Compound, Space group, Case, Functional, Calculated band-gap energy [eV]
SrHgSi, No. 194, +1.6% uniaxial strain along [0001], HSE06, 0.00